Computed values

Compound; Space group; Case; Theory; Remark; Result
L10 NbIr; -; -; rMGGAC; -; N(E) within ~0.4 eV of EF 0.786 states/eV per atom
Mn2FeCo; Pmm2; Cu substituting for Mn (next to 2 Co, 4 Fe and 6 Mn), 1 in 16; PBEsol; doubtful; "N(E) within ~0.4 eV of EF 1.212 states/eV per atom; spin polarization near EF 2.68 %; M_tot per cell 1.211 μB; highest spin moment of any atom 0.976 μB"
Ti3Nb2Al2C3; R-3m; neutral Va_{C} defect (next to 3 Nb and 3 Ti), 40-atom supercell; r²SCAN+D3(BJ); -; N(E) within ~0.4 eV of EF 0.380 states/eV per atom
In7Sn2; P-31m; neutral In_{i} defect, 27-atom supercell; r²SCAN; -; N(E) within ~0.4 eV of EF 0.454 states/eV per atom
Pt3Te8; R-3; neutral Va_{Pt} defect, 33-atom supercell; PBEsol; -; N(E) within ~0.4 eV of EF 0.494 states/eV per atom
Au4Ag5InSn2; P3m1; -; WC; -; N(E) within ~0.4 eV of EF 0.299 states/eV per atom
GdAgCu4; F-43m; neutral Cu vacancy, 24-atom cell; HSE12s; -; "N(E) within ~0.4 eV of EF 0.351 states/eV per atom; spin polarization near EF -13.44 %; M_tot per cell 30.04 μB; highest spin moment of any atom 7.189 μB"
Sc3ZrSb2; P-4m2; neutral Zr-on-Sc antisite (5-fold site), 24-atom cell; vdW-DF3-opt2; -; N(E) within ~0.4 eV of EF 0.884 states/eV per atom
Y3Pt2Zn9; C2/m; neutral Pt_{Zn} defect (5-fold site), 28-atom supercell; BEEF-vdW; -; N(E) within ~0.4 eV of EF 0.494 states/eV per atom
Ag5In; R32; Mg_{In} defect, 1 out of 4; PBEsol; doubtful; N(E) within ~0.4 eV of EF 0.256 states/eV per atom
TbRu3B2; P6/mmm; -; PBEsol+SOC; -; "N(E) within ~0.4 eV of EF 1.278 states/eV per atom; highest spin moment of any atom 5.777 μB; maximum on-site orbital magnetic moment (absolute value) 1.071 μB"
La2Rh4AuAs3; P-4m2; neutral Rh_{i} defect, 30-atom supercell; r²SCAN; doubtful: the average over energy may be far from the value at the Fermi level itself, and can even change the other way; N(E) within ~0.4 eV of EF 0.529 states/eV per atom